Simulation summary

[r2SCAN] Pt5Pd4Rh2 (space group C2/m) (remark: metallic, and in good metals electrons carry most of the heat): B/G ratio = 2.81, v_l = 4.51 km s⁻¹, transverse sound velocity = 2.22 km s⁻¹, average elastic wave velocity v_m = 2.49 km s⁻¹, T_Debye = 301 K, κ_ph,min = 0.82 W/m-K